Simulation summary

Compound, Symmetry, Case, Method, Spin-up minus spin-down electron count in the atom's Voronoi cell [electrons]
monoclinic HfO2, P21/c, "W on Hf's site next to Zr on Hf's site, charge +1, spin 1/2, about C1 symmetry, nucleus: Zr with 7 O at 2.04 to 2.29 Å, part of the defect, 3.45 Å from the atom with the most spin", PBEsol on HSE06 geometries, 0.002